Computed values

[r²SCAN+rVV10] shorted capacitor of wurtzite AlN (0001) on Pt(111) and under Ti-ended TiN(111), 8 cation planes thick, fcc Pt and rock-salt TiN strained to fit the film, abrupt single-domain model, polarized toward the top interface, planes counted from the interface that the polarization points away from (remark: not checked against measurements; an electrode reconstructed): density of states at the Fermi level in cation plane 1 = 0.0063 per eV per cation, density of states at the Fermi level in cation plane 2 = 0.0010 per eV per cation, density of states at the Fermi level in cation plane 3 = 0.00011 per eV per cation, density of states at the Fermi level in cation plane 4 = 1.4e-05 per eV per cation, density of states at the Fermi level in cation plane 5 = 1.7e-05 per eV per cation, density of states at the Fermi level in cation plane 6 = 0.00011 per eV per cation
[r²SCAN+rVV10] shorted capacitor of wurtzite Al0.67Sc0.33N (0001) on Pt(111) and under W-ended WN(0001), 8 cation planes thick, ordered alloy with zigzag chains of the rarer cation, fcc Pt and NiAs-type WN strained to fit the film, abrupt single-domain model, polarized toward the top interface, planes counted from the interface that the polarization points away from (remark: not checked against measurements): density of states at the Fermi level in cation plane 1 = 0.021 per eV per cation, density of states at the Fermi level in cation plane 2 = 0.0034 per eV per cation, density of states at the Fermi level in cation plane 3 = 0.00037 per eV per cation, density of states at the Fermi level in cation plane 4 = 0.00012 per eV per cation, density of states at the Fermi level in cation plane 5 = 0.00038 per eV per cation, density of states at the Fermi level in cation plane 6 = 0.0019 per eV per cation
[r²SCAN+rVV10] ferroelectric Pca2_1 Hf0.5Zr0.5O2(001) film sandwiched between Ti-terminated TiN(111) electrodes under short-circuit conditions, 8 cation planes thick, ordered alloy, rock-salt TiN strained to fit the film, abrupt single-domain model, polarization counted from cubic fluorite, polarized from bottom to top, with one added H atom between cation planes 1 and 2 from the bottom, one per 79 Å², neutral cell, planes counted from the interface that the polarization points away from (remark: not checked against measurements; the defect may be spread over several sites; the film became distorted at an interface): density of states at the Fermi level in cation plane 1 = 0.23 per eV per cation, density of states at the Fermi level in cation plane 2 = 0.0094 per eV per cation, density of states at the Fermi level in cation plane 3 = 0.0011 per eV per cation, density of states at the Fermi level in cation plane 4 = 0.00028 per eV per cation, density of states at the Fermi level in cation plane 5 = 0.0012 per eV per cation, density of states at the Fermi level in cation plane 6 = 0.016 per eV per cation
[r²SCAN+rVV10] wurtzite Al0.67Sc0.33N(0001) thin-film capacitor with its top and bottom Nb(111) electrodes shorted together, 8 cation planes thick, ordered alloy with zigzag chains of the rarer cation, bcc Nb strained to fit the film, abrupt single-domain model, planes counted from the interface that the polarization points away from (remark: not checked against measurements; the electrode is strained by up to 5.3%): density of states at the Fermi level in cation plane 1 = 0.034 per eV per cation, density of states at the Fermi level in cation plane 2 = 0.0044 per eV per cation, density of states at the Fermi level in cation plane 3 = 0.00057 per eV per cation, density of states at the Fermi level in cation plane 4 = 0.00012 per eV per cation, density of states at the Fermi level in cation plane 5 = 0.00030 per eV per cation, density of states at the Fermi level in cation plane 6 = 0.0015 per eV per cation
[r²SCAN+rVV10] capacitor at V = 0 (film: wurtzite Al0.67Sc0.33N (0001), both electrodes: RhAl (001) with Rh termination), 8 cation planes thick, ordered alloy with zigzag chains of the rarer cation, CsCl-type RhAl strained to fit the film, abrupt single-domain model, polarized from bottom to top, with one N moved from the film's outermost layer into the electrode at the bottom interface, one per 83 Å², neutral cell, planes counted from the interface that the polarization points away from (remark: not checked against measurements; the electrode is strained by up to 5.3%): density of states at the Fermi level in cation plane 1 = 0.030 per eV per cation, density of states at the Fermi level in cation plane 2 = 0.0040 per eV per cation, density of states at the Fermi level in cation plane 3 = 0.00044 per eV per cation, density of states at the Fermi level in cation plane 4 = 0.00012 per eV per cation, density of states at the Fermi level in cation plane 5 = 0.00036 per eV per cation, density of states at the Fermi level in cation plane 6 = 0.0018 per eV per cation
[r²SCAN+rVV10] short-circuited Ru(0001)/ZrO2(111)/Ru(0001) capacitor with a polar Pca2_1 film, 6 cation planes thick, hcp Ru strained to fit the film, abrupt single-domain model, polarization counted from cubic fluorite, polarized from bottom to top, with one O vacancy just under cation plane 3 from the bottom (by its place in the cubic fluorite), on a site that is threefold in the bulk, one per 46 Å², neutral cell, planes counted from the interface that the polarization points away from (remark: not checked against measurements): density of states at the Fermi level in cation plane 1 = 0.094 per eV per cation, density of states at the Fermi level in cation plane 2 = 0.0084 per eV per cation, density of states at the Fermi level in cation plane 3 = 0.0011 per eV per cation, density of states at the Fermi level in cation plane 4 = 0.00052 per eV per cation, density of states at the Fermi level in cation plane 5 = 0.0066 per eV per cation, density of states at the Fermi level in cation plane 6 = 0.12 per eV per cation
[r²SCAN+rVV10] wurtzite Al0.86Sc0.14N(0001) thin-film capacitor with its top and bottom Rh(111) electrodes shorted together, 8 cation planes thick, ordered alloy with zigzag chains of the rarer cation, fcc Rh strained to fit the film, abrupt single-domain model, planes counted from the interface that the polarization points away from (remark: not checked against measurements): density of states at the Fermi level in cation plane 1 = 0.019 per eV per cation, density of states at the Fermi level in cation plane 2 = 0.0020 per eV per cation, density of states at the Fermi level in cation plane 3 = 0.00022 per eV per cation, density of states at the Fermi level in cation plane 4 = 5.1e-05 per eV per cation, density of states at the Fermi level in cation plane 5 = 0.00015 per eV per cation, density of states at the Fermi level in cation plane 6 = 0.00089 per eV per cation
[r²SCAN+rVV10] ferroelectric orthorhombic (Pca2_1) Hf0.5Zr0.5O2(001) sandwiched between RuAl(110) electrodes under short-circuit conditions, 8 cation planes thick, ordered alloy, CsCl-type RuAl strained to fit the film, abrupt single-domain model, polarization counted from cubic fluorite, with 1/2 O removed and 1/2 N added for each outermost cation at its top interface, polarized toward the top interface, planes counted from the interface that the polarization points away from (remark: not checked against measurements): density of states at the Fermi level in cation plane 1 = 0.067 per eV per cation, density of states at the Fermi level in cation plane 2 = 0.0036 per eV per cation, density of states at the Fermi level in cation plane 3 = 0.00029 per eV per cation, density of states at the Fermi level in cation plane 4 = 2e-05 per eV per cation, density of states at the Fermi level in cation plane 5 = 3.3e-05 per eV per cation, density of states at the Fermi level in cation plane 6 = 0.00044 per eV per cation
[r²SCAN+rVV10] shorted capacitor of polar (Pca21) ZrO2 (001) on Ti-ended TiN(111) and under Mo(110), 8 cation planes thick, rock-salt TiN and bcc Mo strained to fit the film, abrupt single-domain model, polarization counted from cubic fluorite, polarized away from the top interface, planes counted from the interface that the polarization points away from (remark: not checked against measurements): density of states at the Fermi level in cation plane 1 = 0.10 per eV per cation, density of states at the Fermi level in cation plane 2 = 0.0077 per eV per cation, density of states at the Fermi level in cation plane 3 = 0.00051 per eV per cation, density of states at the Fermi level in cation plane 4 = 0.00021 per eV per cation, density of states at the Fermi level in cation plane 5 = 0.0011 per eV per cation, density of states at the Fermi level in cation plane 6 = 0.016 per eV per cation
[r²SCAN+rVV10] a shorted capacitor of tetragonal (P4mm) PbTiO3 (001) between RuO2-ended SrRuO3(001) electrodes, 17 cation planes thick, ending in PbO, cubic perovskite SrRuO3 strained to fit the film, abrupt single-domain model, with La in place of all the outermost cations at its top interface, polarized away from the top interface, planes counted from the interface that the polarization points away from (remark: not checked against measurements): density of states at the Fermi level in cation plane 1 = 0.10 per eV per cation, density of states at the Fermi level in cation plane 2 = 0.0089 per eV per cation, density of states at the Fermi level in cation plane 3 = 0.00069 per eV per cation, density of states at the Fermi level in cation plane 4 = 0.00014 per eV per cation, density of states at the Fermi level in cation plane 5 = 1.3e-05 per eV per cation, density of states at the Fermi level in cation plane 6 = 5.9e-06 per eV per cation
[r²SCAN+rVV10] short-circuited Ru(0001)/wurtzite AlN(0001)/Ru(0001) capacitor, 8 cation planes thick, hcp Ru strained to fit the film, abrupt single-domain model, with 1/3 H added for each outermost cation at its top interface, polarized away from the top interface, planes counted from the interface that the polarization points away from (remark: not checked against measurements): density of states at the Fermi level in cation plane 1 = 0.0074 per eV per cation, density of states at the Fermi level in cation plane 2 = 0.00059 per eV per cation, density of states at the Fermi level in cation plane 3 = 6.6e-05 per eV per cation, density of states at the Fermi level in cation plane 4 = 1.4e-05 per eV per cation, density of states at the Fermi level in cation plane 5 = 2.8e-05 per eV per cation, density of states at the Fermi level in cation plane 6 = 0.00036 per eV per cation
[r²SCAN+rVV10] shorted SrNbO3(001)/KNbO3(001)/SrNbO3(001) MFM stack (tetragonal P4mm ferroelectric, NbO2 electrode termination), 17 cation planes thick, ending in KO, cubic perovskite SrNbO3 strained to fit the film, started as one domain, polarity named as it started, planes counted from the interface that the polarization points away from (remark: not checked against measurements; the film split into two opposed domains, so its polarization and field are only means): density of states at the Fermi level in cation plane 1 = 0.0033 per eV per cation, density of states at the Fermi level in cation plane 2 = 0.45 per eV per cation, density of states at the Fermi level in cation plane 3 = 0.0052 per eV per cation, density of states at the Fermi level in cation plane 4 = 0.33 per eV per cation, density of states at the Fermi level in cation plane 5 = 0.0050 per eV per cation, density of states at the Fermi level in cation plane 6 = 0.42 per eV per cation
[r²SCAN+rVV10] shorted capacitor of wurtzite Al0.67Sc0.33N (0001) on Mo(110) and under Ti-ended TiN(111), 8 cation planes thick, ordered alloy with zigzag chains of the rarer cation, bcc Mo and rock-salt TiN strained to fit the film, abrupt single-domain model, polarized toward the top interface, planes counted from the interface that the polarization points away from (remark: not checked against measurements; the top electrode is strained by up to 5.6%): density of states at the Fermi level in cation plane 1 = 0.040 per eV per cation, density of states at the Fermi level in cation plane 2 = 0.0043 per eV per cation, density of states at the Fermi level in cation plane 3 = 0.00054 per eV per cation, density of states at the Fermi level in cation plane 4 = 9.2e-05 per eV per cation, density of states at the Fermi level in cation plane 5 = 0.00025 per eV per cation, density of states at the Fermi level in cation plane 6 = 0.0011 per eV per cation